Simulation summary

## Mg3MnN3 (P-3), neutral interstitial H, 42-atom host supercell
DFT (PBEsol) results
total spin moment ms of the cell: 1 μ_B
largest single-site spin moment (m_max): 1.744 μ_B

## MgCd2Cl6, neutral Cl vacancy (next to 3 Cd) in a sheet, 27-atom cell
PBEsol+D3 results
remark: doubtful
total spin moment ms of the cell: 0.000 μ_B
largest single-site spin moment (m_max): 0.000 μ_B

## zinc metasilicate ilmenite, Zn-site Na, 1 out of 8
DFT (PBEsol) results
total spin moment ms of the cell: 1 μ_B
largest single-site spin moment (m_max): 0.055 μ_B

## Na2CaSnBr6 (R3), Na-site Hg (site 2 of 2), 1 out of 6
HLE16 results
total spin moment ms of the cell: 1.008 μ_B
largest single-site spin moment (m_max): 0.477 μ_B

## LiMnSb (P4/nmm), neutral Li on the Mn site, 24-atom host supercell
DFT (r2SCAN) results
remark: doubtful: the moment doesn't fit the electron count, so bands are partly filled on this k-mesh
total spin moment ms of the cell: 4.439 μ_B
largest single-site spin moment (m_max): 4.343 μ_B

## W3Se2Te4 (P-6m2), Se-site I, 1 out of 8
rVV10 results
remark: doubtful
total spin moment ms of the cell: 0.089 μ_B
largest single-site spin moment (m_max): 0.023 μ_B

## RhCoNiAl3 (P4mm), Pt substituting for Rh, 1 in 4
DFT (r2SCAN) results
remark: doubtful
total spin moment ms of the cell: 3.381 μ_B

## Cu3P2O8 (R3), neutral interstitial H, 26-atom host supercell
DFT (r2SCAN) results
remark: not the ground state
total spin moment ms of the cell: 5 μ_B
largest single-site spin moment (m_max): 0.639 μ_B

## YH2Cl (P6/mmm), Cl-site Se, 25% Se doping
DFT (r2SCAN) results
remark: doubtful
total spin moment ms of the cell: 0.440 μ_B
largest single-site spin moment (m_max): 0.240 μ_B

## anticotunnite lithia, O-site P, 6.25% P doping
r2SCAN+D3(BJ) results
total spin moment ms of the cell: 1 μ_B
largest single-site spin moment (m_max): 0.329 μ_B

## Rb3BiF6 (R3), neutral missing Rb atom (site 2 of 3), 30-atom host supercell
WC results
total spin moment ms of the cell: 1 μ_B
largest single-site spin moment (m_max): 0.209 μ_B

## Pb4SSe2Te (Cmmm), neutral Pb-on-Te antisite, 32-atom cell
DFT (PBEsol) results
total spin moment ms of the cell: 0.096 μ_B
largest single-site spin moment (m_max): 0.022 μ_B

## Co8Pd (I4/mmm), Ru substituting for Co (next to 10 Co and 2 Pd), 1 in 24
DFT (PBEsol) results
remark: doubtful
total spin moment ms of the cell: 39.47 μ_B

## Li2ScRhO4 (P2/m), Li-site Cd (site 2 of 2), 1 out of 8
DFT (r2SCAN) results
total spin moment ms of the cell: 1 μ_B
largest single-site spin moment (m_max): 0.189 μ_B

## Y3Sc2In2N7 (R3m), neutral H interstitial, 42-atom cell
TM results
remark: doubtful
total spin moment ms of the cell: 0.356 μ_B
largest single-site spin moment (m_max): 0.031 μ_B

## aluminium oxide (Pbcn), Al-site Pb, 1 out of 16
DFT (PBEsol) results
remark: doubtful: the cell isn't fully relaxed
total spin moment ms of the cell: 0.926 μ_B
largest single-site spin moment (m_max): 0.188 μ_B